First-principles data

With r2SCAN on HSE06 geometries, we obtain for a complex of a vacant oxygen site and yttrium substituting for lanthanum (Va_O–Y_La) in hexagonal La2O3 in P-3m1 (charge +1, spin 1/2, on the O site with 6 La at a mean 2.73 Å, about Cs symmetry, nucleus: La with 6 O at 2.30 to 2.70 Å, 4.11 Å from the atom with the most spin) (remark: the isotropic part lacks core polarization) a ¹³⁹La isotropic hyperfine coupling constant of 138 MHz and a b(¹³⁹La) (A∥ = a_iso + 2b) of 21.5 MHz.